PET-MAD-S 1.6 (machine-learned potential) gives TaW4MoN6 (P3m1) a C44 of 44.39 GPa, a polycrystalline Poisson's ratio ν (Hill average) of 0.371, a speed of sound (longitudinal, polycrystalline) of 5.539 km/s, an aggregate shear-wave velocity VS of 2.509 km/s and a θD^el of 367.4 K.